- ordered In0.5Al0.5Se (No. 15): PBEsol isotropic shear modulus μ (Hill approximation) 13.33 GPa, polycrystalline Young's modulus (Hill) 33.16 GPa, ν_H 0.243, polycrystalline P-wave velocity 2.812 km s⁻¹, polycrystalline transverse sound velocity 1.637 km s⁻¹, elastic-constant Debye temperature T_D 184.9 K
- AlGaPo4Sr (No. 23): PET-MAD-S 1.6+D3(BJ) (machine-learned potential) isotropic shear modulus μ (Hill approximation) 15.56 GPa, polycrystalline Young's modulus (Hill) 39.19 GPa, ν_H 0.259, polycrystalline P-wave velocity 2.627 km s⁻¹, polycrystalline transverse sound velocity 1.498 km s⁻¹, elastic-constant Debye temperature T_D 151.7 K
- TlScTe2 (R3m): PBEsol isotropic shear modulus μ (Hill approximation) 20.73 GPa, polycrystalline Young's modulus (Hill) 52.67 GPa, elastic stiffness coefficient c11 59.66 GPa, elastic stiffness coefficient c12 22.77 GPa, elastic stiffness coefficient c13 26.92 GPa, elastic stiffness coefficient c33 74.40 GPa
- AlGa4In2Sb7 (No. 44): PBEsol isotropic shear modulus μ (Hill approximation) 26.62 GPa, polycrystalline Young's modulus (Hill) 67.53 GPa, ν_H 0.269, empirically estimated Vickers hardness 4.020 GPa, polycrystalline P-wave velocity 3.935 km s⁻¹, polycrystalline transverse sound velocity 2.214 km s⁻¹
- N5Ta2V2Zr (No. 156): PET-OMAD-S (machine-learned potential) isotropic shear modulus μ (Hill approximation) 197.0 GPa, polycrystalline Young's modulus (Hill) 482.9 GPa, elastic stiffness coefficient c11 544.0 GPa, elastic stiffness coefficient c12 145.7 GPa, elastic stiffness coefficient c13 141.5 GPa, elastic stiffness coefficient c33 708.8 GPa
- As2Cs3Na2Rb (No. 156): SG4 isotropic shear modulus μ (Hill approximation) 7.23 GPa, polycrystalline Young's modulus (Hill) 17.88 GPa, elastic stiffness coefficient c11 27.06 GPa, elastic stiffness coefficient c12 9.77 GPa, elastic stiffness coefficient c13 8.27 GPa
- C2MoV (No. 194): PET-OMat-S (machine-learned potential) isotropic shear modulus μ (Hill approximation) 196.4 GPa, polycrystalline Young's modulus (Hill) 487.8 GPa, elastic stiffness coefficient c11 543.3 GPa, elastic stiffness coefficient c12 147.9 GPa, elastic stiffness coefficient c13 194.8 GPa, elastic stiffness coefficient c33 701.5 GPa
- N4NbTi2Zr (No. 25): PET-OMat-S (machine-learned potential) isotropic shear modulus μ (Hill approximation) 124.3 GPa, polycrystalline Young's modulus (Hill) 320.9 GPa, ν_H 0.291, polycrystalline P-wave velocity 7.998 km s⁻¹, polycrystalline transverse sound velocity 4.340 km s⁻¹, elastic-constant Debye temperature T_D 657.0 K
- SiTeY2 (No. 123): PET-OMAD-S (machine-learned potential) isotropic shear modulus μ (Hill approximation) 38.06 GPa, polycrystalline Young's modulus (Hill) 95.63 GPa, elastic stiffness coefficient c11 108.6 GPa, elastic stiffness coefficient c12 71.78 GPa, elastic stiffness coefficient c13 11.05 GPa, elastic stiffness coefficient c33 184.3 GPa
- CoCuIn2 (No. 44): MACE-MPA-0 (machine-learned potential) isotropic shear modulus μ (Hill approximation) 36.79 GPa, polycrystalline Young's modulus (Hill) 95.57 GPa, ν_H 0.299, polycrystalline P-wave velocity 3.941 km s⁻¹, polycrystalline transverse sound velocity 2.111 km s⁻¹, elastic-constant Debye temperature T_D 269.3 K
- CsRb4ICl4 (Imm2): PBEsol isotropic shear modulus μ (Hill approximation) 7.06 GPa, polycrystalline Young's modulus (Hill) 18.19 GPa, highest zone-center phonon frequency of the computed cell 144.4 1/cm, energy relative to the composition-weighted average of CsRb4I5 and CsRb4Cl5 in their Immm forms 15.11 meV/atom, ν_H 0.287, polycrystalline P-wave velocity 2.734 km s⁻¹
- Li4NBr (R-3m): PET-MAD-S 1.6 (machine-learned potential) isotropic shear modulus μ (Hill approximation) 29.30 GPa, polycrystalline Young's modulus (Hill) 70.07 GPa, elastic stiffness coefficient c11 84.32 GPa, elastic stiffness coefficient c12 24.22 GPa, elastic stiffness coefficient c13 13.05 GPa, elastic stiffness coefficient c33 77.77 GPa